Simulation summary

amorphous HfO₂ surface with OH at an areal density of 6.7 nm⁻², S atom (bonded to 4 F) of intact adsorbed SF4, adsorbed at an areal density of 0.84/nm² | r2SCAN ΔSCF on r2SCAN+rVV10 geometries (remark: not checked against measurements; one small patch, and a learned potential made the glass) | initial-state component of the S 2p3/2 binding energy shift with respect to S coordinated by 4 F atoms in gaseous SF₄: -0.01 eV